1. Cs2RbCl3 [Cmmm]: r2SCAN+rVV10 volume 32.6 Å³/atom
2. orthorhombic Li3AsO4 [Pmn2_1, No. 31]: hybrid DFT (HSE06) theoretical band gap 6.54 eV
3. trigonal Cs2TeO3 [P31m, No. 157]: DD-RSH-CAM with spin-orbit coupling theoretical excess of the least direct gap over the band gap by DD-RSH-CAM 0.53 eV
4. triclinic Mn3Cr2O8 [P1, No. 1]: DFT (r2SCAN) net magnetic moment 0.38 μB/atom
5. rhombohedral YI9 [R-3c, No. 167]: r2SCAN+rVV10 theoretical band gap 1.64 eV
6. orthorhombic TbLuS3 [Cmcm, No. 63]: DFT (r2SCAN) density 6.46 g/cm³, energy above competing phases 2 meV/atom
7. cubic Cs2AgEuCl6 [Fm-3m, No. 225]: hybrid DFT (HSE06) theoretical least direct gap 1.13 eV
8. triclinic (PI3)(P3I5)(NH3)2 [P1, No. 1]: r2SCAN+D4 volume 27.5 Å³/atom
9. tetragonal CuCo3S4 [I-42m, No. 121]: r2SCANh theoretical band gap 0.00 eV
10. cubic TlZnF3 [Pm-3m, No. 221]: r2SCAN+rVV10 density 7.88 g/cm³, energy above competing phases -13 meV/atom, cohesive energy 3.72 eV/atom
11. orthorhombic Mn4FeGeSb2 [C222_1, No. 20]: DFT (r2SCAN) formation energy -0.01 eV/atom
12. tetragonal Np2Ni2Sn [P4/mbm, No. 127]: DFT (r2SCAN) bulk modulus 91 GPa
13. Cs2PoBr6 [Fm-3m]: DFT (r2SCAN) electronic permittivity by r2SCAN 3.78
14. SrFeO(BO3) [P-6]: DFT (r2SCAN) largest atomic moment 3.72 μB, magnetisation 0.00 T, lead of parallel spins over the best other order -173 meV per magnetic atom
15. CoAuO2 [R-3m]: r2SCAN+rVV10 shear modulus 74 GPa, Young's modulus 199 GPa
16. hexagonal LuNi4B [P6/mmm, No. 191]: DFT (r2SCAN) shear modulus 87 GPa, Young's modulus 225 GPa